Task: estimate the r2SCAN result for Sn–Si–Ge–O glass (16.7 at.% Sn, 10 at.% Si, 6.7 at.% Ge and 66.7 at.% O) (remark: a learned potential made the glass).
Answer: ε(0) 9.49

Task: estimate the r2SCAN result for B–Zn–O glass (28.7 at.% B, 14.1 at.% Zn and 57.2 at.% O) (remark: a learned potential made the glass).
Answer: ε(0) 6.70

Task: estimate the r2SCAN with HSE06's shift result for GeAsSe glass (atomic ratio Ge:As:Se = 28:23:49) (remark: a learned potential made the glass; this method failed a lab check: Tauc gap, between like materials).
Answer: calculated optical gap E_opt from Tauc extrapolation 1.41 eV

Q: What does r2SCAN with HSE06's shift give for amorphous In94Ge6 oxide (remark: a learned potential made the glass)?
A: The refractive index n at λ = 633 nm is 2.150.

Task: estimate the r2SCAN with HSE06's shift result for GeSe glass (atomic ratio Ge:Se = 36:64) (remark: a learned potential made the glass).
Answer: refractive index n at λ = 1550 nm 2.561

Q: What does r2SCAN with HSE06's shift give for Hf–Al–Y–O glass (14.1 at.% Hf, 13.8 at.% Al, 9.3 at.% Y and 62.8 at.% O) (remark: a learned potential made the glass)?
A: The calculated optical gap E_opt from Tauc extrapolation is 5.71 eV and the refractive index n at λ = 633 nm is 1.937.

Q: What does r2SCAN+rVV10 give for In–Si–Sn–Hf–O glass (27.7 at.% In, 4.6 at.% Si, 3.8 at.% Sn, 1.9 at.% Hf and 62 at.% O) (remark: a learned potential made the glass)?
A: The dens. is 6.518 g/cc, the elastic modulus (E) is 115 GPa, the mean cation coordination number is 5.51, the average bond length is 2.103 Å and the ΔEf is -2.05 eV per atom.

Q: What does r2SCAN+rVV10 give for Zn–Ga–In–Sn–O glass (22.9 at.% Zn, 9.7 at.% Ga, 8.8 at.% In, 2.6 at.% Sn and 55.9 at.% O) (remark: a learned potential made the glass)?
A: The dens. is 5.890 g/cc, the elastic modulus (E) is 103 GPa, the mean cation coordination number is 4.70, the average bond length is 2.016 Å and the ΔEf is -1.73 eV per atom.

Task: estimate the r2SCAN+D3 result for GeSiAsSeS glass (atomic ratio Ge:Si:As:Se:S = 18:13:27:4.6:37.4) (remark: a learned potential made the glass).
Answer: formation energy E_f -0.240 eV per atom

Task: estimate the r2SCAN with HSE06's shift result for GeSiS glass (atomic ratio Ge:Si:S = 29:12:59) (remark: a learned potential made the glass; this method failed a lab check: Tauc gap, between like materials).
Answer: calculated optical gap E_opt from Tauc extrapolation 1.81 eV

Task: estimate the r2SCAN result for amorphous Si72B23Ge5 oxide (remark: a learned potential made the glass).
Answer: ε(0) 3.86

Task: estimate the r2SCAN+rVV10 result for amorphous Ag20Sb16Te38Se26 (remark: a learned potential made the glass).
Answer: dens. 6.243 g/cc, elastic modulus (E) 28.3 GPa, mean coordination number (MCN) 3.57, average bond length 2.793 Å and ΔEf -0.0343 eV per atom

Q: What does r2SCAN with HSE06's shift give for Zn–Al–O glass (27.3 at.% Zn, 18.2 at.% Al and 54.5 at.% O) (remark: a learned potential made the glass)?
A: The refractive index n at λ = 633 nm is 1.834.

Q: What does r2SCAN give for Al–Si–O glass (23.5 at.% Al, 13.8 at.% Si and 62.8 at.% O) (remark: a learned potential made the glass)?
A: The ε(0) is 6.73.

Task: estimate the r2SCAN+rVV10 result for Ge5Se3S2 glass (remark: a learned potential made the glass).
Answer: dens. 4.383 g/cc, elastic modulus (E) 32.5 GPa, mean coordination number (MCN) 2.97, average bond length 2.442 Å and ΔEf -0.132 eV per atom

Q: What does r2SCAN with HSE06's shift give for Nb–La–Zr–O glass (16.2 at.% Nb, 10.4 at.% La, 5.8 at.% Zr and 67.6 at.% O) (remark: a learned potential made the glass)?
A: The calculated optical gap E_opt from Tauc extrapolation is 4.57 eV and the refractive index n at λ = 633 nm is 2.102.